First-principles data

compound	space group	system	method	¹⁷O A_iso [MHz]	anisotropic ¹⁷O hyperfine coupling constant b (A∥ = a + 2b) [MHz]	nuclear quadrupole coupling constant of ¹⁷O [MHz]	spin-up minus spin-down electron count in the atom's Voronoi cell [electrons]
alpha-Al2O3	R-3c	N on O's site next to interstitial Cu, charge +2, spin 1, about C1 symmetry, nucleus: O with 4 Al at 1.86 to 1.99 Å, 4.59 Å from the atom with the most spin	PBEsol on HSE06 geometries	-3.64	-2.17	2.23	0.026